With harmonic transition-state theory on RPBE//rev-vdW-DF2, we obtain for RuCl₄* → RuCl₃* + Cl* on Ru(0001) (remark: it probably has a faster way to split; further bonds break past the saddle) a log10 of the forward rate constant in s⁻¹ (200 °C) of 10.2, a log10 of the forward rate constant in s⁻¹ (300 °C) of 10.7, a log10 of the forward rate constant in s⁻¹ (400 °C) of 11.1, a log10 of the backward rate constant in s⁻¹ (300 °C, per site at unit coverages) of 8.5 and a log10 of the reaction probability per collision from the gas (300 °C) of 0.0. With harmonic transition-state theory on r²SCAN+rVV10//rev-vdW-DF2, we obtain for the formation of Al(N(CH₃)₂)3* and Br* from Al(N(CH₃)₂)3Br* on the Al₃Ta(110) slab terminated by Al atoms (remark: the same calculation in rev-vdW-DF2 missed its lab check on barriers) a log10 of the forward rate constant in s⁻¹ (200 °C) of 6.2, a log10 of the forward rate constant in s⁻¹ (300 °C) of 7.5, a log10 of the forward rate constant in s⁻¹ (400 °C) of 8.4 and a log10 of the backward rate constant in s⁻¹ (300 °C, per site at unit coverages) of 2.2. Calculations on SiFN(CH₃)₂(ads) → N(CH₃)₂(ads) + SiF(ads) on NbSi₂(10-12) with Si termination with harmonic transition-state theory on optB88-vdW//rev-vdW-DF2 (remark: the same calculation in rev-vdW-DF2 missed its lab check on barriers; the barrier may be too low, as DFT didn't follow the whole path) yield a log10 of the forward rate constant in s⁻¹ (200 °C) of 10.0, a log10 of the forward rate constant in s⁻¹ (300 °C) of 10.5, a log10 of the forward rate constant in s⁻¹ (400 °C) of 11.0 and a log10 of the backward rate constant in s⁻¹ (300 °C, per site at unit coverages) of 7.5. With harmonic transition-state theory on RPBE//rev-vdW-DF2, we obtain for the reaction SiHCl2* → SiHCl* + Cl* on Si-terminated C49-TiSi2(021) (axes a < c < b) a log10 of the forward rate constant in s⁻¹ (200 °C) of 4.5, a log10 of the forward rate constant in s⁻¹ (300 °C) of 5.9, a log10 of the forward rate constant in s⁻¹ (400 °C) of 6.8 and a log10 of the backward rate constant in s⁻¹ (300 °C, per site at unit coverages) of 2.5. With harmonic transition-state theory on r²SCAN+rVV10//rev-vdW-DF2, we obtain for RuCl(CO)₃(ads) → RuCl(CO)₂(ads) + CO(ads) on RuAl(100) with Al termination (remark: the same calculation in rev-vdW-DF2 missed its lab check on barriers; the saddle has no imaginary mode on a rigid slab) a log10 of the forward rate constant in s⁻¹ (200 °C) of 6.7, a log10 of the forward rate constant in s⁻¹ (300 °C) of 7.8, a log10 of the forward rate constant in s⁻¹ (400 °C) of 8.5 and a log10 of the backward rate constant in s⁻¹ (300 °C, per site at unit coverages) of 7.7. Calculations on the reaction Ti(CH3CH(CH3)O)3(NH)* → Ti(CH3CH(CH3)O)2(NH)* + CH3CH(CH3)O* on N/Ti-terminated TiN(100) with harmonic transition-state theory on RPBE//rev-vdW-DF2 yield a log10 of the forward rate constant in s⁻¹ (200 °C) of -0.8, a log10 of the forward rate constant in s⁻¹ (300 °C) of 1.6, a log10 of the forward rate constant in s⁻¹ (400 °C) of 3.3 and a log10 of the backward rate constant in s⁻¹ (300 °C, per site at unit coverages) of 1.9. Calculations on H–N bond cleavage in adsorbed NH, leaving H* and N*, on Ti₅Si₃(0001) with mixed Si/Ti termination with harmonic transition-state theory on rev-vdW-DF2 (remark: this method missed its lab check on barriers; the program warned about an electronic state) yield a log10 of the forward rate constant in s⁻¹ (200 °C) of 4.0, a log10 of the forward rate constant in s⁻¹ (300 °C) of 5.5, a log10 of the forward rate constant in s⁻¹ (400 °C) of 6.6 and a log10 of the backward rate constant in s⁻¹ (300 °C, per site at unit coverages) of -5.6. Calculations on the elementary step AlH₂(CH₃)* → AlH₂* + CH₃* on Al-terminated γ-phase TiAl(110) with harmonic transition-state theory on RPBE//rev-vdW-DF2 yield a log10 of the forward rate constant in s⁻¹ (200 °C) of 2.9, a log10 of the forward rate constant in s⁻¹ (300 °C) of 4.5, a log10 of the forward rate constant in s⁻¹ (400 °C) of 5.7, a log10 of the backward rate constant in s⁻¹ (300 °C, per site at unit coverages) of 7.9 and a log10 of the reaction probability per collision from the gas (300 °C) of -0.3. Calculations on Rh(cyclo[CCHCHCHCH])(cod)* → Rh(cod)* + cyclo[CCHCHCHCH]* on Rh(111) (cod: 1,5-cyclooctadiene) with harmonic transition-state theory on r²SCAN+rVV10//rev-vdW-DF2 (remark: the same calculation in rev-vdW-DF2 missed its lab check on barriers; the slab's lower magnetic state isn't used) yield a log10 of the forward rate constant in s⁻¹ (200 °C) of 5.5, a log10 of the forward rate constant in s⁻¹ (300 °C) of 6.8, a log10 of the forward rate constant in s⁻¹ (400 °C) of 7.7 and a log10 of the backward rate constant in s⁻¹ (300 °C, per site at unit coverages) of 10.8. Calculations on the reaction Mo(CH2CHCH2)Cp(CO)2* → Mo(CH2CHCH)Cp(CO)2* + H* on Mo(110) precovered with 1.7 (Cp) per nm² (supercell area of 1.75 nm²) with harmonic transition-state theory on RPBE//rev-vdW-DF2 (remark: an adsorbed state may be short-lived; no saddle, as the path falls straight to the products; may be too fast, as any rise to the separated fragments isn't counted) yield a log10 of the forward rate constant in s⁻¹ (200 °C) of 13.0, a log10 of the forward rate constant in s⁻¹ (300 °C) of 13.1 and a log10 of the forward rate constant in s⁻¹ (400 °C) of 13.1. Calculations on CCHCHCHCC* → CCHCHCHC* + C* on Ir(211) with harmonic transition-state theory on rev-vdW-DF2 (remark: this method missed its lab check on barriers) yield a log10 of the forward rate constant in s⁻¹ (200 °C) of 4.1, a log10 of the forward rate constant in s⁻¹ (300 °C) of 5.8, a log10 of the forward rate constant in s⁻¹ (400 °C) of 7.1 and a log10 of the backward rate constant in s⁻¹ (300 °C, per site at unit coverages) of 4.0. With harmonic transition-state theory on RPBE//rev-vdW-DF2, we obtain for the Al(CH₃)I₂* fragmentation step giving AlI₂* + CH₃* on a θ-CuAl₂(001) slab terminated by Al a log10 of the forward rate constant in s⁻¹ (200 °C) of 2.9, a log10 of the forward rate constant in s⁻¹ (300 °C) of 4.6, a log10 of the forward rate constant in s⁻¹ (400 °C) of 5.7, a log10 of the backward rate constant in s⁻¹ (300 °C, per site at unit coverages) of 5.5 and a log10 of the reaction probability per collision from the gas (300 °C) of -3.6. With harmonic transition-state theory on rev-vdW-DF2, we obtain for the elementary step SiH₃SiH₂* → SiH₃* + SiH₂* on the Ru/Si-terminated (110) surface of RuSi in the CsCl structure type (remark: this method missed its lab check on barriers; a bond is so stretched that an adsorbate may be little more than its pieces) a log10 of the forward rate constant in s⁻¹ (200 °C) of 4.3, a log10 of the forward rate constant in s⁻¹ (300 °C) of 5.9 and a log10 of the forward rate constant in s⁻¹ (400 °C) of 7.1. Calculations on CHNH₂_ads → CHNH_ads + H_ads on silicon-terminated CoSi₂(111) with harmonic transition-state theory on RPBE//rev-vdW-DF2 yield a log10 of the forward rate constant in s⁻¹ (200 °C) of 7.2, a log10 of the forward rate constant in s⁻¹ (300 °C) of 8.5, a log10 of the forward rate constant in s⁻¹ (400 °C) of 9.4 and a log10 of the backward rate constant in s⁻¹ (300 °C, per site at unit coverages) of 5.4. Calculations on the elementary step Si₂H₆* → SiH₃SiH₂* + H* on the Si-terminated (011) surface of PtSi (axes b < a < c) with harmonic transition-state theory on optB88-vdW//rev-vdW-DF2 (remark: the same calculation in rev-vdW-DF2 missed its lab check on barriers) yield a log10 of the forward rate constant in s⁻¹ (200 °C) of 9.0, a log10 of the forward rate constant in s⁻¹ (300 °C) of 9.5, a log10 of the forward rate constant in s⁻¹ (400 °C) of 9.8, a log10 of the backward rate constant in s⁻¹ (300 °C, per site at unit coverages) of -1.0 and a log10 of the reaction probability per collision from the gas (300 °C) of -1.8. With harmonic transition-state theory on r²SCAN+rVV10//rev-vdW-DF2, we obtain for CH₂C(N)CHO* + O* → CH₂C(N)CO* + OH* on Cu(111) (remark: the same calculation in rev-vdW-DF2 missed its lab check on barriers) a log10 of the forward rate constant in s⁻¹ (200 °C, per site at unit coverages) of 0.9, a log10 of the forward rate constant in s⁻¹ (300 °C, per site at unit coverages) of 3.2, a log10 of the forward rate constant in s⁻¹ (400 °C, per site at unit coverages) of 4.8 and a log10 of the backward rate constant in s⁻¹ (300 °C, per site at unit coverages) of 5.2.